With PBEsol on HSE06 geometries, we obtain for C on Si's site (charge 0; 6.4 Å into the 4H-SiC from the interface at the C face (000-1) of 4H-SiC; nearest its centre are C at 0.0 Å, C at 1.7 Å and C at 1.7 Å) in a stack of SiO2 on the polar faces of 4H-SiC (remark: atoms' shifts narrowly missed their lab check; one small model of the interface) an average initial-state C 1s BE shift due to the defect for 4 atoms 1.7 Å from its center of 0.75 eV, a defect-induced ΔEB(Si 2p) (initial state, averaged over 10 atoms 3.0 Å from the defect center, lower of 2 distinct values there) of 0.02 eV and a defect-induced Si 2p BE shift without final-state effects (mean of 2 atoms 3.0 Å from the defect center, higher signed value of the 2 site types there) of 0.06 eV.